Calculated properties

Compound, Theory, Remark, Result
HfO₂(100) (P4₂/nmc) on a GeTe(110) (Fm3̄m) substrate, r²SCAN+rVV10, -, ideal work of separation 0.81 J m⁻²; minimum distance across the interface d_min 1.87 Å; interface dipole (ID) -1.35 eV
BaHBr(001) (P4/nmm) on a BP(100) (F4̄3m) substrate, r²SCAN+rVV10, -, ideal work of separation 0.33 J m⁻²; minimum distance across the interface d_min 3.48 Å; interface dipole (ID) 0.25 eV
Os(0001) on Ca-ended CaSnO3(010) (orthorhombic perovskite structure), r²SCAN+rVV10, this method failed a lab check: a work of adhesion's change between two substrates, "ideal work of separation 1.17 J m⁻²; min(W_sep, 2γ_metal) 1.17 J m⁻²; angle of contact 133 degrees"
CsHgF₃(100) (Pm3̄m) on a NaO(101̄0) (P6̄2m) substrate, r²SCAN+rVV10, -, ideal work of separation 1.32 J m⁻²; minimum distance across the interface d_min 2.16 Å; interface dipole (ID) 1.20 eV
I4/mmm Bi2O2Se(103) on Ia-3 AgSbF6(110), r²SCAN+rVV10, -, ideal work of separation 0.51 J m⁻²; minimum distance across the interface d_min 2.20 Å; interface dipole (ID) -1.91 eV
Cmcm Zr3AlN(001) on P63/mmc Dy(10-11), r²SCAN+rVV10, -, ideal work of separation 2.62 J m⁻²; minimum distance across the interface d_min 2.96 Å; V_CPD 0.64 eV
ScPt(110) (Pm3̄m) on a BiOCl(001) (P4/nmm) substrate, r²SCAN+rVV10, this method failed a lab check: work of separation, ideal work of separation 0.61 J m⁻²
F-43m ZnTe(111)B on R-3 NiTiO3(0001), r²SCAN+rVV10, -, ideal work of separation 1.05 J m⁻²; minimum distance across the interface d_min 2.00 Å; interface dipole (ID) 1.09 eV
P3121 Te(10-10) on R-3 Ba2BiSbO6(11-20), r²SCAN+rVV10, -, ideal work of separation 0.38 J m⁻²; minimum distance across the interface d_min 2.42 Å; interface dipole (ID) 0.29 eV
BeO(101̄0) (P6₃mc) on a SrCaSn(001) (Pnma) substrate, r²SCAN+rVV10, -, ideal work of separation 1.03 J m⁻²; minimum distance across the interface d_min 2.51 Å; interface dipole (ID) 0.25 eV
BaNb₄O₆(001) (P4/mmm) on a ScSe(100) (Fm3̄m) substrate, r²SCAN+rVV10, -, ideal work of separation 1.60 J m⁻²; minimum distance across the interface d_min 2.11 Å; V_CPD 0.44 eV
FeNi(100) (P4/mmm) on an Y₂C(0001) (R3̄m) substrate, r²SCAN+rVV10, -, ideal work of separation 3.35 J m⁻²; minimum distance across the interface d_min 2.57 Å; V_CPD 0.41 eV
I4/mmm Ba2HfS4(001) on P-4m2 AlInP2(001) [zincblende (100)], r²SCAN+rVV10, -, ideal work of separation 0.62 J m⁻²; minimum distance across the interface d_min 2.55 Å; interface dipole (ID) -1.55 eV
TiAl(101)–CrB-structured NbB(010) interface, r²SCAN+rVV10, -, "ideal work of separation 4.07 J m⁻²; min(W_sep, 2γ_metal) 4.07 J m⁻²; angle of contact 9 degrees; interface spacing 2.21 Å"
MoO₂(010) (P2₁/c) on a VN(100) (Fm3̄m) substrate, r²SCAN+rVV10, -, ideal work of separation 1.13 J m⁻²; minimum distance across the interface d_min 1.86 Å; V_CPD 2.35 eV
Nb₂O₅(100) (C2/c) on a HfO₂(210) (Pca2₁) substrate, r²SCAN+rVV10, -, ideal work of separation 1.97 J m⁻²; minimum distance across the interface d_min 2.01 Å; interface dipole (ID) 0.65 eV